Compound, Symmetry, System, Functional, Quadrupole coupling eQVzz/h of ²⁷Al [MHz], Net spin on the atom (in its Voronoi cell) [electrons]
wurtzite AlN, P63mc, "Si on Al's site next to Ti on Al's site, charge 0, spin 1, about C1 symmetry, nucleus: Al with 4 N at 1.85 to 1.91 Å, 2.95 Å from the atom with the most spin", DD-PBE0 on HSE06 geometries, 1.48, 0.017